formula & system & functional & remark & valence band maximum below the vacuum level [eV] \\
\hline
At2Sn & two-dimensional (2D) nanosheet, parallel bilayer, At-on-Sn stacking & rVV10 & - & 5.51 \\
ClCrS & two-dimensional (2D) nanosheet, 2L, θ = 180°, Cl atop Cl & TM & doubtful & 6.58 \\
ordered AgBr0.5I0.5 & two-dimensional (2D) nanosheet & SCAN & doubtful & 6.30 \\
Ca2In2S5 & sheet, two layers, parallel, S over a deeper S & rVV10 & - & 5.79 \\
MgO6Si2Sn & two-dimensional (2D) nanosheet & r2SCAN & doubtful & 4.77 \\
CaIMgSb & two-dimensional (2D) nanosheet, 2L, θ = 180°, I atop Ca & r2SCAN & - & 5.42 \\
Bi2Po3 & two-dimensional (2D) nanosheet, parallel bilayer, Po-on-Po stacking & TM & - & 4.62 \\
NiO2 & two-dimensional (2D) nanosheet, parallel bilayer, O-on-Ni stacking & HSE06+D3 & - & 9.69 \\
CaClSTl & two-dimensional (2D) nanosheet, 2L, θ = 180°, Tl atop S & r2SCAN+rVV10 & doubtful & 7.20 \\
STeW & two-dimensional (2D) nanosheet, 2L, θ = 180°, S atop Te & rev-vdW-DF2 & doubtful & 3.33 \\
BSe & sheet, two layers, turned 180°, Se over B & HSE06+D3 & - & 6.02 \\
LaFI2 & sheet & r2SCAN+D3(BJ) & - & 6.78 \\
S2Si & two-dimensional (2D) nanosheet, bilayer, parallel stacking, S above subsurface S & r2SCAN+D3(BJ) & - & 6.73 \\
As2STe2 & two-dimensional (2D) nanosheet, parallel bilayer, Te-on-Te stacking & rVV10 & - & 5.02 \\
ordered Sn0.5Ge0.5Te & two-dimensional (2D) nanosheet, bilayer, twist angle 180°, Sn above subsurface Te & mTASK & doubtful & 4.58 \\
ordered GeSe0.5Te0.5 & two-dimensional (2D) nanosheet & mTASK & doubtful & 4.00 \\
Ga2Mg2S5 & two-dimensional (2D) nanosheet, 2L, θ = 180°, S atop S & HISS & - & 6.47 \\
Po2Bi2S & sheet, two layers, parallel, Po over Po & HSE06+D3 & - & 5.09 \\
At2Pb & two-dimensional (2D) nanosheet, 2L, θ = 180°, At atop At & HSE06 & - & 6.21 \\
H2S2Sr & two-dimensional (2D) nanosheet, parallel bilayer, H-on-Sr stacking & r2SCAN+rVV10 & - & 5.49 \\
Bi2Pb2S5 & two-dimensional (2D) nanosheet, bilayer, 180° twist, S above subsurface S & sX-LDA & doubtful: the run may have ended in a false, metastable or unconverged electronic or spin state & 6.56 \\
S2Sb2Te & two-dimensional (2D) nanosheet, parallel bilayer, S-on-Sb stacking & HSE12s & - & 6.19 \\
GaInSSe2 & two-dimensional (2D) nanosheet & sX-LDA & doubtful & 5.29 \\
BrLuO & two-dimensional (2D) nanosheet, parallel bilayer, Br-on-Br stacking & rVV10 & - & 7.15 \\